Al₄Au₂PtAg (P2₁); DFT (LDA) (remark: doubtful: it includes the strain energy of another functional's geometry); heat of formation: -0.52 eV atom⁻¹
Cu₂Co₄NbTi₃ (Amm2); vdW-DF2 (remark: doubtful: it includes the strain energy of another functional's geometry); heat of formation: -0.15 eV atom⁻¹